Calculated properties

Formula; Space group; Method; Theoretical Eg^dir − Eg (DD-RSH-CAM) [eV]
tetragonal CuInSe4Si; I-4; DD-RSH-CAM with spin-orbit coupling; 0.00
m-HfO2; -; DD-RSH-CAM with spin-orbit coupling; 0.08